First-principles data

the gas-phase silylation RhCl(CO)2 + Si2H6 → Rh(SiH3)(CO)2 + SiH3Cl | ωB97M-V//ωB97X-D3(BJ) (remark: not checked against measurements) | reaction enthalpy ΔH$_{r}$ (298 K) -65.9 kJ mol⁻¹ | ΔG$_{rxn}$ (100 °C, 1 bar) -65.7 kJ mol⁻¹ | ΔG$_{rxn}$ (200 °C, 1 bar) -65.2 kJ mol⁻¹ | ΔG$_{rxn}$ (300 °C, 1 bar) -64.6 kJ mol⁻¹ | ΔG$_{rxn}$ (400 °C, 1 bar) -63.9 kJ mol⁻¹